{"formula": "thermal ALD of TaSi₂ on Si-terminated TaSi₂(10-12) using TaCl₅, Si₂Cl₆ and H₂ in sequence", "case": "doses: 10 Pa for 2 s then 100 Pa for 10 s then 100 Pa for 10 s, with 5 s purges", "xc": "a mean-field microkinetic model on RPBE//rev-vdW-DF2 (worse than guessing on published processes)", "remark": "this model missed its lab check; some by-products' volatility is assumed; no growth of TaSi2; that may be false, as this functional puts deposition too far uphill", "net GPC (Si, 100 °C) [atoms/nm²]": 0.00, "net GPC (Ta, 100 °C) [atoms/nm²]": 0.00, "net GPC (Si, 200 °C) [atoms/nm²]": 0.00, "net GPC (Ta, 200 °C) [atoms/nm²]": 0.00, "net GPC (Si, 300 °C) [atoms/nm²]": 0.00, "net GPC (Ta, 300 °C) [atoms/nm²]": 0.00}
{"formula": "thermal ALD, film: WSi₂, starting surface: tetragonal WSi₂(112), Si-terminated, pulse sequence: WF₆, SiH₃CH₃", "case": "doses: 10 Pa for 2 s then 100 Pa for 10 s, with 5 s purges", "xc": "a mean-field microkinetic model on rev-vdW-DF2 (worse than guessing on published processes)", "remark": "this model missed its lab check; some by-products' volatility is assumed; saturation is unsure, as dense layers rebuild the surface; self-limited growth, with solid C favoured; the amount may depend on the film's assumed reach", "net GPC (Si, 400 °C) [atoms/nm²]": 21, "net GPC (W, 400 °C) [atoms/nm²]": 11}
{"formula": "thermal ALD of TiSi2 on Si-terminated C54-TiSi2(111) from Ti(N(CH3)2)2Cl2, then SiH4, then H2", "case": "doses: 10 Pa for 2 s then 100 Pa for 10 s then 100 Pa for 10 s, with 5 s purges", "xc": "a mean-field microkinetic model on RPBE//rev-vdW-DF2 (worse than guessing on published processes)", "remark": "this model missed its lab check; growth from the precursor alone may be false; the model has no sink for the precursor's carbon, so any that stays limits growth; some by-products' volatility is assumed; saturation is unsure, as dense layers rebuild the surface; no growth of TiSi2; that may be false, as this functional puts deposition too far uphill", "net GPC (Si, 100 °C) [atoms/nm²]": 0.00, "net GPC (Ti, 100 °C) [atoms/nm²]": 0.00, "net GPC (Si, 200 °C) [atoms/nm²]": 0.00, "net GPC (Ti, 200 °C) [atoms/nm²]": 0.00, "net GPC (Si, 300 °C) [atoms/nm²]": 0.00, "net GPC (Ti, 300 °C) [atoms/nm²]": 0.00}